DFT results

formula  space group  system  theory  remark  result
IrSi (iridium monosilicide)  Pnma  Br bound to the Si vacancy, Br next to 6 Ir and 4 Si, including the vacancy's formation, Br taken from HBr with release of H2, removed Si referred to the pure element  PBEsol on rescaled r²SCAN geometries  not checked against measurements  heat of solution without zero-point correction 4.43 eV; E_sol incl. r2SCAN ZPE 4.43 eV
extra Rh atom in borosilicate glass with four B to 15 Si  -  charge -1, Fermi level at mid-gap, mean over cells' lowest sites  PBEsol on r²SCAN geometries  not checked against measurements; the glass is a bond-switching model  E_sol (ref. bulk Rh) 5.02 eV; insertion energy relative to an isolated Rh atom -1.66 eV